Computed values

CdZn3S4 (I-42m) / HSE06+D3 / volume: 20.4 Å3/atom
CdSn2As2 (R-3m), (01-15) surface / RPBE / electron work function: 4.06 eV
Y27BN26 (No. 225), non-spin-polarized / r2SCANh / ΔHf: -1.85 eV atom⁻¹
(1 1 1)-oriented PtGa surface (No. 123) / r2SCAN / electron work function: 4.64 eV
CaMnP2O7 (No. 2) / r2SCAN+U / ΔHf: -2.78 eV atom⁻¹
NbIrZn (No. 62) / r2SCAN / shear modulus: 58 GPa / tensile modulus: 153 GPa
LaPd6As4 (No. 187), H_i / r2SCAN / binding energy Eb of one inserted H atom: -0.51 eV / ΔV_rel(H_i): 15.8 Å^3 / Δμ_tot of the cell upon incorporation of a single H atom: 0.00 μ_B
(0001)-oriented Ba2RhAg surface (No. 194) / RPBE / energy of nitrogen adsorption with the revised Perdew–Burke–Ernzerhof (RPBE) functional: 0.49 eV